HSE06-D3(BJ)//r2SCAN+rVV10 run on bare Si(100) showing the p(2×2) buckled-dimer structure, reaction HfCp(NMe2)3 → Hf(C5H5)(NMe2)2* + NMe2* (dissociative adsorption), 1.18 nm² cell (remark: r2SCAN+rVV10 missed its lab check on barriers; a barrierless path may exist; a higher saddle may lie on the way; a lower path may exist; the saddle covers only a later part of the step; the saddle covers only part of the step) finished: reverse activation barrier E_a(rev) = 0.68 eV
r2SCAN+rVV10 run on F/H-terminated GaN(10-10) (one F per surface Ga, one H per surface N), etch step *GaF + *NH + HF(g) + H2O(g) → *GaF-F + *NH-H + H2O(g) (HF splitting its H-F bond over GaF and NH, with H2O as the proton's relay), 0.99 nm² cell (remark: not checked against measurements; a higher saddle may lie on the way; the saddle covers only a later part of the step; the saddle covers only part of the step) finished: transition-state energy relative to the adsorbed products = 0.37 eV
r2SCAN+rVV10 run on 2×1-reconstructed Si(001) with all other surface sites terminated by H, reaction Ge2H5* + H* → GeH2* + GeH4(g) (elimination from an adsorbed fragment; the group's GeH3 leaves with the other site's H, and its Ge atom bonds to that site) at the two atoms of one dimer (Ge-Ge2H5 and Ge-H), 2.36 nm² cell (remark: not checked against measurements; other bonds change too) finished: transition-state energy relative to the adsorbed products = 0.97 eV
r2SCAN+rVV10 run on OH-terminated α-cristobalite SiO2(101), 4.9 single SiOH/nm², reaction O-SiH(NMe2)2* + NH3 → O-SiH(NH2)(NMe2)* + HNMe2 (co-reactant's ligand exchange; following O-H* + SiH(NMe2)3 → O-SiH(NMe2)2* + HNMe2; the grafted Si is bonded to one O of the surface), 1.63 nm² cell (remark: this method missed its lab check on barriers; a higher saddle may lie on the way; the saddle covers only a later part of the step; the saddle covers only part of the step; the saddle may be that of another motion) finished: barrier for the back reaction of the adsorbed products = 0.54 eV
rev-vdW-DF2//r2SCAN+rVV10 run on surface-chlorinated rutile-type TiO2(110) with Cl areal densities of 2.6 nm⁻² (terminal) and 2.6 nm⁻² (bridging), etch step *TiCl2 + *O + HF(g) + HF(g) → *TiCl2-F + *O-H + HF(g), where F is shared with Ti (HF splitting its H-F bond over TiCl2 and O, with a second HF as the proton's relay), at a site where one Ti atom starts bonded to O at 1.83, O at 1.84, O at 1.96, O at 2.01, Cl at 2.47, Cl at 2.50 Å, 1.15 nm² cell (remark: not checked against measurements; a barrierless path may exist; a higher saddle may lie on the way; includes the strain of a crowded layer; other bonds change too; sensitive to the slab's thickness; the barrier may be largely the molecule's release from another site; the product isn't quite the equation's; the saddle covers only a later part of the step; the saddle covers only part of the step) finished: E_TS − E_products(ads) = 1.24 eV
HISS run on SiO2 on Si(001) (model 2), Si dangling bond (backed by three Si, a model of the Pb1 centre) near the interface, 1.1 Å into the Si from interface 2, total charge 0, reaction: Si• + HF → Si-F + H (remark: one path at one site in one model; the released atom ends up bonded, not free; an end point may not be fully relaxed; the products have a lower arrangement; not checked against measurements) finished: backward barrier = 1.59 eV, total-energy change from initial to final state = -0.11 eV
DFT-HSE06 run on an O vacancy near the interface of amorphous ZrO2 on amorphous Al2O3, 0.1 Å into the amorphous Al2O3 from interface 1, total charge +2, reaction: H in the O vacancy + H on a nearby anion → the vacancy + H2 (remark: one path at one site in one model; the vacancy has moved by the end; may include a change elsewhere in the stack; not checked against measurements) finished: backward barrier = 1.13 eV, total-energy change from initial to final state = -0.72 eV
RPBE//r2SCAN+rVV10 run on β-Si3N4(0001) with 6.0 NH2 and 6.0 NH per nm², reaction N-Si(SiCl3)Cl2* + NH2 → N-Si(SiCl3)Cl(NH2)* + Cl (ligand's substitution by a radical; following N-H* + Si2Cl6 → N-Si(SiCl3)Cl2* + HCl; the grafted Si is bonded to one NH of the surface; SiCl3 = trichlorosilyl), 1.50 nm² cell (remark: not checked against measurements; a barrierless path may exist; a state is metallic, and so sensitive to the k-mesh) finished: reverse energy barrier, maximum climb from a local minimum to a saddle point = 1.50 eV, effective activation barrier E_eff (maximum height of any state above any preceding state, desorption included) = 0.97 eV
r2SCAN+rVV10 run on one-layer WS2, etch step O3(g) → O (on 1 S) + O2 (near the surface, with no covalent bond to it) (O3 breaking its O-O bond), 1.39 nm² cell (remark: not checked against measurements; a spin crossing wasn't calculated; its electronic state is in doubt) finished: barrier height for the reverse reaction = 2.75 eV
rev-vdW-DF2//r2SCAN+rVV10 run on GaAs(110) terminated by one OH per top Ga and one H per top As, etch step *Ga + *AsH + HF(g) + NH3(g) → *Ga-F + *AsH-H + NH3(g) (HF splitting its H-F bond over Ga and AsH, with NH3 as the proton's relay), 1.35 nm² cell (remark: not checked against measurements; other bonds change too; the surface is metastable, as it has a lower form) finished: E_TS − E_products(ads) = 0.41 eV
r2SCAN+rVV10 run on RuAl(110) at a terrace Br density of 1.0 per nm², etch step *Ru + *Br → RuBr(g) (the Ru is an adatom, and takes Br from the terrace), 1.00 nm² cell (remark: not checked against measurements; its electronic state is in doubt; r2SCAN+rVV10's magnetism here may be an artefact) finished: E_TS − E_products(ads) = 0.22 eV
LC-ωPBE run on a Si dangling bond (backed by one Ge, one O and one Si) near the interface of HfO2/SiO2 on Si0.5Ge0.5(001) strained to Si, 0.4 Å into the Si0.5Ge0.5 from interface 4, the lower (001) face of Si0.5Ge0.5 against SiO2, total charge 0, reaction: among the atoms of Si• + HF, a step that breaks Hf-F and forms Si-F (remark: one path at one site in one model; a more direct path may be much lower; the products have a lower arrangement; not checked against measurements) finished: backward barrier = 1.02 eV